Simulation summary

Within RPBE//rev-vdW-DF2, Br loss from SiBr4* to give SiBr3* and Br* on the Si-terminated (10-11) facet of hexagonal-phase MoSi2 (remark: the surface itself rearranges; the reactant is unbound in this method, so this means little) is found to have an activation barrier relative to the adsorbed reactant of 0.84 eV.

cyclo[CH2CH2CH2CHCH]* → cyclo[CH2CH2CHCHCH]* + H* on Ru(10-15) was studied in RPBE//rev-vdW-DF2, where its activation barrier relative to the adsorbed reactant equals 0.28 eV and its E_TS − E(gas-phase reactant) equals -0.55 eV.

the loss of one H atom from adsorbed CH3CHCH2 to the Mo(321) surface, leaving CH2CHCH2* and H* was studied in optB88-vdW//rev-vdW-DF2 (remark: the same calculation in rev-vdW-DF2 missed its lab check), where its activation barrier relative to the adsorbed reactant equals 0.37 eV and its E_TS − E(gas-phase reactant) equals -1.30 eV.

Within optB88-vdW//rev-vdW-DF2, the reaction SiF2I* → SiF2* + I* on Si-terminated PtSi(011) (axes b < a < c) (remark: the same calculation in rev-vdW-DF2 missed its lab check) is found to have an activation barrier relative to the adsorbed reactant of 0.12 eV.